DFT results

Within LAK, Ti4Mo2BN in P-3m1, trigonal is found to have a calculated E_gap of 0.0 eV.

Within GGA-PBE, tetragonal SrSnO3 is found to have a calculated E_gap of 1.5 eV. Measurements on SrSnO3 (perovskite, Pnma) find an optical gap of 4.06 eV.

Cd2SeTe in P-4m2, tetragonal (ε_biax = +2% in the (001) plane) was studied in HSE06@PBE, where its calculated E_gap equals 1.2 eV.

AlBN2 in P-6m2, hexagonal (under an applied pressure of 1.5 GPa) was studied in PBE+D3(BJ), where its calculated E_gap equals 2.2 eV.